Calculations on Pd₂Pt₄Mg₂B (No. 139) with LDA yield a volume of 14.1 A^3/atom. With rev-vdW-DF2, we obtain for Ba₃SeTe₂ (No. 71) a min. optical phonon freq. at Γ (imag. as negative) of 56.81 cm-1. Calculations on Sc₂S₂Te (No. 71) with MACE-MPA-0 (machine-learned potential) yield a bulk modulus B of 43 GPa. Calculations on ScSb₂Se₂S₂Br (No. 12) with r2SCAN+D3(BJ) yield a min. optical phonon freq. at Γ (imag. as negative) of 43.27 cm-1. With HSE06, we obtain for NiIrBa₂O₆ (No. 225) a volume of 13.0 A^3/atom. Calculations on Zr2PbGeS6Se2 (Cm) (at 6 GPa) with r2SCAN+D3(BJ) yield an a of 12.92 Å, a unit-cell edge length b of 3.619 Å, a lattice parameter c of 10.52 Å, a density of 5.487 g/cm3, a nearest-neighbor distance averaged over all atoms of 2.364 Å and a d_min(Ge–first shell) of 2.334 Å. With HSE06, we obtain for Zn₅STe₄ (No. 160) (+3.38% shear strain between [11-20] and [0001]) a calculated minimum vertical band gap of 1.450 eV, a strain energy per atom of 2.155 meV/atom and a shear stress of 0.752 GPa. Calculations on RbCsH₂I₄ (No. 97) with LAK yield a formation energy per atom of -1.02 eV atom⁻¹. With HSE06+D3, we obtain for Mg₂BrI₃ (No. 6) (+3% uniaxial strain along [010], other dimensions held) a nearest-neighbor distance averaged over all atoms of 2.802 Å, a d_min(Mg–first shell) of 2.688 Å and a first-shell Mg bond distance (max.) of 2.943 Å. Calculations on Cu2SnTe3 (Imm2) with LDA yield a volume of 27.6 A^3/atom. With r2SCAN+D4, we obtain for Zn₂RbBO₃Cl₂ (No. 155) a calculated minimum vertical band gap of 4.792 eV. With PBEsol, we obtain for TiSiO₄ (No. 141) a lattice thermal conductivity at 300 K, averaged over x, y and z of 9.688 W/m-K, a lattice thermal conductivity perpendicular to the c axis at 300 K of 9.922 W/m-K, a phonon thermal conductivity along the c-axis at 300 K of 9.221 W/m-K and a κl,avg (300 K, no isotope scattering) of 9.749 W/m-K.